Simulation summary

Crystal; Symmetry; Theory; ΔH_f [eV atom⁻¹]
Rb2TcI6; I4/m, No. 87; r²SCAN+rVV10; -0.93
calcium ferrate(IV); Im-3, No. 204; DFT-PBEsol; -2.08